First-principles data

Cu4NbMg (No. 216) by optPBE-vdW (remark: without LO-TO splitting) → highest-frequency Γ mode without LO–TO splitting 320 1/cm
ZnCu2Y2 (No. 71) by HSE → electronic density of states near the Fermi level (within about 0.2 eV) 0.598 states/eV per atom
AgMn3Ca2Ge4 (No. 21) by GGA-PBEsol (remark: doubtful) → electronic density of states near the Fermi level (within about 0.4 eV) 0.544 states/eV per atom, spin polarization ratio near the Fermi energy 3.16 %, largest local magnetic moment (spin contribution) 3.055 Bohr magnetons, ΔH_mix relative to CaAg2Ge2 (I4/mmm) and CaMn2Ge2 (I4/mmm) 27.12 meV per atom
GaAl2InSc2N6 (No. 6) by r2SCAN+D3(BJ)-ATM (remark: doubtful) → mh* (harmonic average over directions) 0.594 mₑ
Al3AuCa3Si2 (No. 189) by HSE (remark: doubtful) → electronic density of states near the Fermi level (within about 0.2 eV) 0.106 states/eV per atom
α-Sr2VO4 (I4/mmm), +3% biaxial strain in the (001) plane, other dimensions held by r2SCAN+SOC → electronic density of states near the Fermi level (within about 0.2 eV) 0.424 states/eV per atom, largest local magnetic moment (spin contribution) 1.007 Bohr magnetons, largest magnitude of the atomic orbital moment μL 0.040 Bohr magnetons
orthorhombic tridymite (silica) (No. 20), (100) biaxial strain, ε = -1% by rigid-ion Morse (force field) → strain energy 0.858 meV per atom, half-trace of the in-plane stress tensor (compression negative) -0.852 GPa
InMg2 (No. 71) by r²SCAN → νH 0.320, longitudinal wave velocity of the polycrystalline aggregate 4.179 km/s, polycrystalline shear wave velocity 2.151 km/s, ΘD (elastic) 253.7 K
AgPt4Ca (No. 216) by PET-MAD-S 1.6 (machine-learned potential) → lowest optical-branch frequency at the BZ center (negative for an imaginary mode) 64.23 1/cm
GeSi9 (R3m) by r²SCAN → conduction-band effective mass 0.26 mₑ
In3ScAl2Sb6 (Pmm2) by r²SCAN → mh* (harmonic average over directions) 0.267 mₑ, isotropic shear modulus μ (Hill approximation) 19.06 GPa, VRH Young's modulus 50.42 GPa, νH 0.323, longitudinal wave velocity of the polycrystalline aggregate 3.864 km/s
TiZrHfS6 (No. 146) by optB88-vdW → mh* (harmonic average over directions) 0.625 mₑ